{"formula": "TaVO5", "sg": "Pmc21", "case": "neutral Cu interstitial, 28-atom cell, from the pure elements", "xc": "TM", "remark": "doubtful: it includes the strain energy of another functional's geometry", "defect formation enthalpy ΔHf [eV]": 1.26}